Calculated properties

formula; theory; shortest Ir–Ir interatomic distance [Å]
Σ21 (111) twist grain boundary in fcc Ir; r²SCAN; 2.55